Q: What does r²SCAN+rVV10 give for C₁₆H₁₂N₂O [P-1]?
A: The me* at 28° from [110] is 1.6 m_e, the me* at 23° from [1−10] is 2.5 m_e and the electron mass 2° off the c-axis is 31 m_e.

Task: estimate the r2SCAN result for SrZnOS [P212121].
Answer: conduction-band effective mass along b 0.28 m_e, electron effective mass me* along the c direction 0.31 m_e and electron effective mass along a 0.33 m_e